Simulation summary

Formula & Case & Method & Remark & Result \\
\hline
chlorine-on-oxygen substitutional defect in amorphous indium-gallium-zinc oxide (In:Ga:Zn molar ratio of 1:3:6) & O site originally coordinated by four Zn atoms at 1.93, 1.98, 2.00 and 2.11 Å & HSE06 hybrid DFT & a learned potential made the glass; not checked against measurements; one site in one model & V_O filling energy per ½Cl2 (charge 0 vacant, +1 occupied, ε_F at the CBM, negative if energy is released) -2.33 eV; V_O filling energy per ½Cl2 (charge +2 vacant, +1 occupied, ε_F at the CBM, negative if energy is released) -3.48 eV \\
the gas-phase ligand exchange Si(CH3)3(N(CH3)2) + Zn(C2H5)2 → Si(CH2CH3)(CH3)3 + Zn(N(CH3)2)(C2H5) & - & transition-state theory with Eckart tunneling on r²SCAN-D4//ωB97X-D3(BJ) & not checked against measurements & log₁₀ of the second-order rate constant (cm³ molecule⁻¹ s⁻¹) in the infinite-pressure limit at 100 °C -35.0; log₁₀ of the second-order rate constant (cm³ molecule⁻¹ s⁻¹) in the infinite-pressure limit at 200 °C -31.3; log₁₀ of the second-order rate constant (cm³ molecule⁻¹ s⁻¹) in the infinite-pressure limit at 300 °C -28.8; log₁₀ of the second-order rate constant (cm³ molecule⁻¹ s⁻¹) in the infinite-pressure limit at 400 °C -27.1 \\
gaseous Ru(CO)3(NH3)⁺ & cation of: amminetricarbonylruthenium & ωB97M-V//ωB97X-D3(BJ) & - & lowest-energy spin multiplicity 2 \\
hydroxylated MgO(111), with 13.1 bridging OH per nm² & band of the O-H stretch of OH bonded to three Mg (12 modes per cell), computational cell 0.9 nm² in area & r²SCAN+rVV10 & such values missed their lab check in r2SCAN+rVV10 & intensity-weighted mean harmonic frequency 3906 cm-1; Morse-estimated fundamental ν_01 3718 cm-1; harmonic vibrational frequency upon H-to-D isotopic substitution 2844 cm-1 \\